First-principles data

Crystal  Space group  System  Method  Remark  Result  experiment
N6 Nb5 Ta1  Pmm2  +2% uniaxial strain along [100], other dimensions held  MACE-MPA-0 (machine-learned potential)  -  energy relative to the unstrained cell 8.663 meV/atom; uniaxial stress, positive in tension 12.46 GPa  -
CuPt-ordered In0.5Ga0.5Sb  -  -  LDA  -  volume 30.8 Å³ per atom  -
Al4 N6 Sc1 Y1  Cm  -0.75% biaxial strain in the (001) plane  PBE  -  mean electron effective mass 0.43 electron masses  -
ordered Hf0.5Zr0.5S2  -  2D form, -1.5% biaxial strain in its plane  PW91  -  ionization potential 6.38 eV  -
Al4 Ge4 Lu1 Sr1  P2/m  +0.8% biaxial strain in the (001) plane  PET-MAD-S 1.6 (machine-learned potential)  -  volume 21.7 Å³ per atom  -
ordered TlCl0.5I0.5  R-3m  -  HSE06@PBE  -  computed band gap 2.16 eV  -
ordered Ga0.125Al0.875As0.5Sb0.5  Cm  -1.5% biaxial strain in the (100) plane  HSE06@PBE  -  computed band gap 1.19 eV  -
Hf1 Mo1 O5  C2/m  Cm order with 86% unlike pairs  PBEsol  doubtful  hole mass (harmonic mean over directions) 2.029 m_e  -
Co1 Cu1 Pt1  P3m1  -  PBEsol  -  lattice constant a 2.636 Å; lattice constant c 6.277 Å; density 13.96 g/cm³; mean distance to the nearest neighbour 2.525 Å  -
3R-CaSi2  R-3m  -2.4% biaxial strain in the (0001) plane  PET-OMat-S (machine-learned potential)  -  energy relative to the unstrained cell 13.23 meV/atom; mean in-plane stress, positive in tension -4.103 GPa  -
Hf1 O6 Sn1 Sr2  I4/m  -  RPBE  -  computed band gap 4.37 eV  -
Au1 Mn1  C2/m  -  PBEsol  -  density of states within about 0.4 eV of the Fermi level 0.765 states/eV per atom; largest spin moment on one atom 3.462 μB  Au1 Mn1 (body-centred tetragonal, c/a < 1, P4/mmm): ordered moment 4.2 μB (for Mn)